| crystal | symmetry | system | functional | remark | ionization potential [eV] |
|---|---|---|---|---|---|
| LiBeAs (lithium beryllium arsenide) | P4/nmm | (100)-oriented surface, 7.5 Å slab | AM05 | - | 4.09 |
| InCl (indium(I) chloride) | Cmcm | (100)-oriented surface, 6.4 Å slab | HSE06@PBE | - | 5.71 |
| cubic boron arsenide(110) surface | F-43m | 10.2 Å slab | PBE | - | 5.15 |
| Si5C3Ge2(100) surface | C2 | 11.4 Å slab | PBE | doubtful: the cells may differ in a second way, such as a distortion that only some of them made, so their differences needn't come from the stated change | 4.53 |
| CdHgSe2 | P3m1 | (11-20) surface, 8.7 Å film | revPBE | - | 5.57 |
| Sb2Te3 (antimony tritelluride) | Pnma | atomically thin sheet, 1L | HSE03 | - | 5.03 |
| Ga3As2Sb | P3m1 | (11-20) surface, 6.3 Å film | AM05 | - | 4.79 |
| LiSi2N3 | - | (110) film, about 9 Å thick (on the ordered crystal's own axes) | r2SCAN | - | 5.74 |